First-principles data

vdW-DF-cx predicts that TiTaZr$_{2}$Si$_{4}$ (space group Pm, #6) (2/2 superlattice) has a V/N of 16 Å3/atom. vdW-DF-cx gives a two-dimensional crystal of AsSbSe$_{2}$Te (remark: doubtful) an ionisation energy of 5.5 eV. r2SCAN gives Ni2Cu2AlIn (space group P3m1) (1 + 1 superlattice) (remark: doubtful: it includes the strain energy of another functional's geometry) a formation energy per atom of 0.1 eV/atom. PBEsol gives Mo$_{2}$NbW (space group Fm-3m, #225) a density of states within about 0.4 eV of the Fermi energy of 0.497 states/eV per atom. PBE gives YNiC2 (space group Amm2) a V/N of 12 Å3/atom. PBEsol gives Mg$_{4}$S$_{2}$TeSe (space group R3m, #160) (1/1 superlattice) an electron band mass of 0.22 mₑ. PBE+D3(BJ) gives a two-dimensional crystal of GaInSSe (bilayer, 0° twist, Se at the hollow site) an interlayer binding energy of the bilayer of 0.291 J m⁻². PBE predicts that tantalum dioxyfluoride (TaO$_{2}$F) (space group P4/mmm, #123) (remark: doubtful) has a directionally averaged hole effective mass (harmonic mean) of 1.691 mₑ. PET-MAD-S 1.6 (machine-learned potential) predicts that ZrHfCN (space group P3m1, #156) (3/3 superlattice) has a V/N of 12 Å3/atom. PBE+D3(BJ) predicts that a two-dimensional crystal of indium monotelluride (InTe) has a formation energy per atom of -0.2 eV/atom. PBEsol predicts that Nb$_{2}$NO (space group R-3m, #166) has a formation energy per atom of -1.4 eV/atom. SevenNet-0 (machine-learned potential) predicts that In4AsPSb2 (space group Pm) (1 + 1 superlattice) has a formation energy per atom of -0.1 eV/atom. PBE gives CuNiCo (space group P3m1, #156) a density of states within about 0.4 eV of the Fermi energy of 1.097 states/eV per atom, a spin polarization around the Fermi energy of -65.83 % and a largest on-site spin moment of 1.668 Bohr magnetons. r2SCAN predicts that Ni$_{2}$Co$_{4}$FeMn (space group P3m1, #156) (1/1 superlattice) has a density of states within about 0.4 eV of the Fermi energy of 0.743 states/eV per atom, a spin polarization around the Fermi energy of -54.31 % and a largest on-site spin moment of 3.074 Bohr magnetons. optB88-vdW gives MoHfCN (space group P3m1, #156) (3/3 superlattice) (remark: doubtful: it includes the strain energy of another functional's geometry) a formation energy per atom of -0.7 eV/atom. LDA predicts that PdNiCo$_{2}$GeSi$_{3}$ (space group Pm, #6) (2/2 superlattice) has a formation energy per atom of -0.6 eV/atom. PBE gives WMoZr$_{2}$N$_{4}$ (space group P-6m2, #187) (3/3 superlattice) a theoretical density of 8.323 g/cm3, a nearest-neighbor distance averaged over all atoms of 2.120 Å, an a-axis lattice constant of 3.671 Å, a lattice constant c of 26.57 Å, a mean W–neighbor distance (5 nearest neighbors) of 2.149 Å and a mean Mo–neighbor distance (5 nearest neighbors) of 2.166 Å. PBE predicts that AgAuNb$_{2}$Sc$_{2}$ (space group Cm, #8) has a density of states within about 0.4 eV of the Fermi energy of 0.800 states/eV per atom. PBEsol predicts that NiCoMn$_{2}$Si$_{2}$ (space group P-3m1, #164) (2/2 superlattice) has a V/N of 11 Å3/atom. r2SCAN+rVV10 predicts that a two-dimensional crystal of AlInCdS$_{4}$ (bilayer, parallel stacking, S above subsurface S) has a calculated E$_{g}$^dir of 1.317 eV. PET-OMat-S (machine-learned potential) predicts that CuNiRh (space group Imm2, #44) has a bulk modulus B$_{0}$ of 187 GPa. GLLB-SC predicts that cubic strontium titanate (remark: doubtful) has a directionally averaged hole effective mass (harmonic mean) of 2.140 mₑ. rev-vdW-DF2 predicts that ReTiS$_{2}$Se$_{2}$ (space group P3m1, #156) has a magnetization M of 0.0 μ_B/atom. PBEsol gives HfTiSi2C4 (space group P3m1) (1 + 1 superlattice) a V/N of 12 Å3/atom.